Computed values

Within DFT-r2SCAN, vanadium monosulfide (VS) (No. 194) is found to have a maximum local moment m_max of 2.22 μB, a magnetic polarization J of 0.00 T and a ferromagnetic stabilization energy relative to the lowest competing magnetic order of -354 meV per magnetic atom.
VMo2O6 (P42/mnm) was studied in r²SCAN+U, where its maximum local moment m_max equals 1.14 μB, its magnetic polarization J equals 0.59 T, its abs((N_↑ − N_↓)/(N_↑ + N_↓)) at E_F equals 100 % and its ferromagnetic stabilization energy relative to the lowest competing magnetic order equals 17 meV per magnetic atom.
MnNiNd2O6 double perovskite was studied in r²SCAN+U (remark: 4f moments left out), where its maximum local moment m_max equals 2.73 μB, its magnetic polarization J equals 0.51 T and its ferromagnetic stabilization energy relative to the lowest competing magnetic order equals 26 meV per magnetic atom.
Cu3Au-type Pt3Mn was studied in DFT-r2SCAN, where its maximum local moment m_max equals 4.06 μB, its magnetic polarization J equals 0.89 T, its abs((N_↑ − N_↓)/(N_↑ + N_↓)) at E_F equals 22 % and its ferromagnetic stabilization energy relative to the lowest competing magnetic order equals 29 meV per magnetic atom. As measured, it has an ordered moment of 3.6 μB (for Mn) and a saturation magnetisation of 0.804 T (Cu3Au (L1_2) type, 80 K).
Within DFT-HSE06, Pt2CoK2S4 (No. 69) (remark: the magnetic order is undecided) is found to have a maximum local moment m_max of 1.06 μB, a magnetic polarization J of 0.00 T and a ferromagnetic stabilization energy relative to the lowest competing magnetic order of -1 meV per magnetic atom.
Within DFT-r2SCAN, AlSc3 (No. 194) is found to have a maximum local moment m_max of 0.38 μB, a magnetic polarization J of 0.22 T, an abs((N_↑ − N_↓)/(N_↑ + N_↓)) at E_F of 51 % and a ferromagnetic stabilization energy relative to the lowest competing magnetic order of 7 meV per magnetic atom.
Within DFT-PBEsol, PbRhMn2 (No. 119) is found to have a maximum local moment m_max of 3.36 μB, a magnetic polarization J of 0.00 T, an abs((N_↑ − N_↓)/(N_↑ + N_↓)) at E_F of 0.00 % and a ferromagnetic stabilization energy relative to the lowest competing magnetic order of -222 meV per magnetic atom.
lithium chromium titanate (LiCrTiO4) (No. 74) was studied in DFT-HSE06, where its maximum local moment m_max equals 2.43 μB, its magnetic polarization J equals 0.00 T and its ferromagnetic stabilization energy relative to the lowest competing magnetic order equals -22 meV per magnetic atom.